DFT results

Cl at the Σ3(112)[1-10] symmetric tilt GB in fcc Cu, substituted for Cu, areal solute concentration 6.39 atoms/nm²; LAK + Landauer transport (remark: the same calculation in r2SCAN missed its lab check on pure metals' clean boundaries; the solute changed the boundary's structure; may not be converged); excess specific resistance relative to the clean boundary: 0.959 fΩ m²; specific resistance: 1.07 fΩ m²; mean electron reflection probability: 54.6 %; conductance per area from the Landauer formula: 0.5109 ×10¹⁵ S/m²
carbon interstitial in the asymmetric 61.9° (1 -5 5)/(-7 -1 1) coincidence boundary (Σ17) of bcc molybdenum, MLIP stability rank 20/64 (rank 1 most stable), solute coverage 0.71 atoms/nm²; r2SCAN + Landauer transport (remark: this method missed its lab check on pure metals' clean boundaries); excess specific resistance relative to the clean boundary: 0.026 fΩ m²; specific resistance: 0.978 fΩ m²; mean electron reflection probability for incidence from the (1 -5 5) grain: 52.8 %; mean electron reflection probability for incidence from the (-7 -1 1) grain: 55.3 %; conductance per area from the Landauer formula: 0.5525 ×10¹⁵ S/m²